Calculated properties

A neutral C interstitial in NbIrCo4 (space group F-43m) (24-atom cell, from the pure elements) was studied in r²SCAN, where its energy of formation equals 2.10 eV.
The neutral Y vacancy (VY) in Ga₄Fe₄Y₃ (space group I4̄2m) (33 atoms per supercell, pure elements as reference) was studied in MACE-MPA-0 (machine-learned potential), where its energy of formation equals 2.52 eV.
Within rSCAN, the neutral Ir vacancy (VIr) in IrCa₂Si (space group R3m) (28 atoms per supercell, pure elements as reference) (remark: doubtful: it includes the strain energy of another functional's geometry) is found to have an energy of formation of 2.35 eV.
Within LDA, the neutral Al vacancy (VAl) (site 1 of 3) in Al₉YCa₂ (space group R3̄m) (48 atoms per supercell, pure elements as reference) (remark: doubtful: it includes the strain energy of another functional's geometry) is found to have an energy of formation of 1.47 eV.
A neutral H interstitial in CrMnFeGa (space group F-43m) (32-atom cell, from the pure elements) was studied in LDA (remark: doubtful: it includes the strain energy of another functional's geometry), where its energy of formation equals 0.24 eV.
Within PET-MAD-S 1.6 (machine-learned potential), a neutral La vacancy in LaPt2Ag3 (space group P6/mmm) (36-atom cell, from the pure elements) is found to have an energy of formation of 4.90 eV.
A neutral Cr-on-vanadium antisite defect (Cr_V) (next to 4 Cr, 1 Mn and 9 V) in MnCrV₄ (space group P4/mmm) (24 atoms per supercell, pure elements as reference) was studied in GGA-PBEsol, where its energy of formation equals -0.03 eV.
Within SevenNet-l3i5 (machine-learned potential), the neutral Y vacancy (VY) (next to 3 As and 3 S) in Y₆As₂PS₃ (space group P1̄) (36 atoms per supercell, pure elements as reference) is found to have an energy of formation of 2.45 eV.
Within OFR2, the neutral N vacancy (VN) (site 1 of 5) in Al₂B₄N₅As (space group Cm) (24 atoms per supercell, pure elements as reference) (remark: doubtful: it includes the strain energy of another functional's geometry) is found to have an energy of formation of 3.78 eV.
A neutral Co-on-Mn antisite defect (CoMn) in MnCoCa₃O₆ (space group R3̄c) (44 atoms per supercell, pure elements as reference) was studied in BEEF-vdW (remark: doubtful: it includes the strain energy of another functional's geometry), where its energy of formation equals 2.20 eV.
Within r2SCAN+D3(BJ)-ATM, a neutral F vacancy (site 2 of 3) in CuGeF6 (space group P-1) (32-atom cell, from the pure elements) is found to have an energy of formation of 3.86 eV.
Within MACE-MPA-0 (machine-learned potential), the neutral Ge vacancy (VGe) in PdZr₂Ge₂ (space group P4/mbm) (30 atoms per supercell, pure elements as reference) is found to have an energy of formation of 1.85 eV.
Within HSE06, the neutral vanadium vacancy (Vac_V) (site 1 of 2) in Na₂SVO₄F₃ (space group P1̄) (44 atoms per supercell, pure elements as reference) (remark: doubtful: it includes the strain energy of another functional's geometry) is found to have an energy of formation of 9.59 eV.
Within OFR2, a neutral In interstitial (Inᵢ) in In₄PtSr (space group P2₁/m) (24 atoms per supercell, pure elements as reference) (remark: doubtful: it includes the strain energy of another functional's geometry) is found to have an energy of formation of 1.69 eV.
Within r²SCAN, the neutral Al vacancy (VAl) in AlLiSe₂ (space group Pna2₁) (32 atoms per supercell, pure elements as reference) is found to have an energy of formation of 5.59 eV.
Within HSE06, a neutral Rh-on-Cu antisite in ScRhCu2 (space group P4/mmm) (32-atom cell, from the pure elements) (remark: doubtful: it includes the strain energy of another functional's geometry) is found to have an energy of formation of -1.42 eV.
Within PBEsol+D3(BJ), a neutral Te interstitial (Teᵢ) in TeSe₅ (space group C2) (36-atom supercell, Te-rich conditions) (remark: doubtful: it includes the strain energy of another functional's geometry) is found to have an energy of formation of 1.49 eV.
A neutral Zn interstitial (Znᵢ) in Zn₂Ir₃La (space group P6/mmm) (36 atoms per supercell, pure elements as reference) was studied in GGA-PBEsol, where its energy of formation equals -0.31 eV.
Within HSE06, the neutral Mo vacancy (VMo) in Mo₃Se₃I (space group R3̄) (28 atoms per supercell, pure elements as reference) (remark: doubtful: it includes the strain energy of another functional's geometry) is found to have an energy of formation of 2.13 eV.
A neutral O interstitial in SrAsH (space group R3m) (48-atom cell, from the pure elements) was studied in AM05 (remark: doubtful: it includes the strain energy of another functional's geometry), where its energy of formation equals -2.08 eV.
The neutral Si vacancy (Vac_Si) (next to 2 Si, 4 Ta and 2 Ti) in VTa₂TiSi₈ (space group C2) (36 atoms per supercell, pure elements as reference) was studied in HSE06 (remark: doubtful: it includes the strain energy of another functional's geometry), where its energy of formation equals -0.45 eV.
A neutral Ge-on-Sn antisite defect (GeSn) in SnGe₆ (space group P1̄) (28-atom supercell, Ge-rich conditions) was studied in MS0 (remark: doubtful: it includes the strain energy of another functional's geometry), where its energy of formation equals 0.11 eV.
A neutral Cr vacancy in Cr3Co (space group Pm-3n) (32-atom cell, Cr-rich) was studied in SOGGA11 (remark: doubtful: it includes the strain energy of another functional's geometry), where its energy of formation equals 1.62 eV.
Within PET-OMat-S (machine-learned potential), the neutral Ga vacancy (VGa) (6-fold site) in Ga₈ZnNi₆ (space group R3̄) (30 atoms per supercell, pure elements as reference) is found to have an energy of formation of 1.91 eV.
Within GGA-PBEsol, the neutral Y vacancy (VY) in InScYN₃ (space group P2/m) (24 atoms per supercell, pure elements as reference) (remark: doubtful: the cell isn't fully relaxed) is found to have an energy of formation of 9.13 eV.
The neutral Ge vacancy (VGe) (site 1 of 2) in a sheet of ordered Sn₀.₅Ge₀.₅Se (32 atoms per supercell, pure elements as reference) was studied in MACE-MPA-0 (machine-learned potential), where its energy of formation equals 0.44 eV.
Within PET-OMat-S (machine-learned potential), a neutral Ti-on-Si antisite defect (TiSi) (next to 4 Si, 2 Ta and 2 Ti) in Ta₂TiZrSi₈ (space group Amm2) (36 atoms per supercell, pure elements as reference) is found to have an energy of formation of 0.47 eV.
A neutral Hf vacancy (next to 3 S) in Hf3SSeTe4 (space group P3m1) (36-atom cell, from the pure elements) was studied in r2SCAN+rVV10 (remark: doubtful: the cell, or its vacuum, may be too small for this result), where its energy of formation equals 5.08 eV.
A neutral Sc-on-Ir antisite defect (ScIr) in CuIrSc₂ (space group Fm3̄m) (32 atoms per supercell, pure elements as reference) was studied in HSE06 (remark: doubtful: it includes the strain energy of another functional's geometry), where its energy of formation equals 3.88 eV.
A neutral P-on-Al antisite (site 1 of 4) in In2Al4PSb5 (space group P1) (24-atom cell, from the pure elements) was studied in MS1 (remark: doubtful: it includes the strain energy of another functional's geometry), where its energy of formation equals 2.11 eV.
Within HSE06, the neutral Sr vacancy (VSr) in ZnRuSrP (space group P4/nmm) (32 atoms per supercell, pure elements as reference) (remark: doubtful: it includes the strain energy of another functional's geometry) is found to have an energy of formation of 2.56 eV.
Within MS1, a neutral Sc-on-K antisite in KScSeTe (space group R3m) (28-atom cell, from the pure elements) (remark: doubtful: it includes the strain energy of another functional's geometry) is found to have an energy of formation of 2.00 eV.